DFT results

When a Hf-for-Zr substitution paired with interstitial O in monoclinic ZrO2 [P21/c] (charge -1, spin 1/2, about C1 symmetry, nucleus: Zr with 8 O at 2.06 to 2.37 Å, 2.35 Å from the atom with the most spin) is calculated with HSE06 (remark: this charge is never the stable one; the isotropic part lacks core polarization), the axial ⁹¹Zr hyperfine coupling b (A∥ = a + 2b) is -0.39 MHz.

When Zr on Hf's site next to Zr on Hf's site in HfO2 [Pca21] (charge -1, spin 1/2, about C1 symmetry, nucleus: Zr with 7 O at 2.08 to 2.27 Å, part of the defect and with the most spin) is calculated with r2SCAN on HSE06 geometries (remark: hardly checked against measurements for such a metal; the electron may be partly the host's own; the orbital term is left out, and may be large; the isotropic part lacks core polarization; in a test radical the isotropic part was over 25% off the all-electron value), the axial ⁹¹Zr hyperfine coupling b (A∥ = a + 2b) is -11.4 MHz.